| Compound | Space group | System | Functional | Remark | Result |
|---|---|---|---|---|---|
| ZnPdMn₂ | P4/mmm | biaxially strained by -1.2% in the (001) plane | DFT (PBEsol) | not the ground state | density of states within about 0.2 eV of the Fermi level 0.629 states/eV per atom; mean Fermi velocity 4.118 10⁵ m/s; spin polarisation near the Fermi level -41.40 %; largest spin moment on one atom 3.651 μB |
| Sn₆Mn₃Fe₃Er | P6mm | - | DFT (PBE) | - | volume 18 Å³/atom |
| Pt₃Zn₃Si₂ | Pmmm | at a pressure of 8 GPa | WC | - | density of states within about 0.2 eV of the Fermi level 0.274 states/eV per atom |
| In3GaSe4 | P3m1 | +1% uniaxial strain along [11-20] | HSE06@PBE | - | calculated smallest direct gap 0.875 eV |
| NbTaNa₂O₆ | Pmm2 | at a pressure of 9 GPa | SevenNet-0 (machine-learned potential) | - | volume 12 Å³/atom |
| Tm3YCo2Ga6 | P63/mmc | - | DFT (PBE) | - | energy of formation -0.6 eV/atom |
| ZrSe | P6₃/mmc | - | LAK | doubtful | mean Fermi velocity 3.765 10⁵ m/s |
| Hg₃InO₂ | Pmma | - | DFT (PBE) | - | energy of formation -0.2 eV/atom |